DFT results

| Formula | Symmetry | Case | Theory | Remark | Binding energy (positive for attraction) [eV] |
|---|---|---|---|---|---|
| cubic Cu | Fm-3m | Al_Cu + B_i defect complex, 108-site supercell, 3.17 Å apart, sharing 3 host neighbours, B beside 6 Cu | r2SCAN | not checked against measurements; the lone B has another site of nearly the same energy; may not be converged with the k-mesh | -0.012 |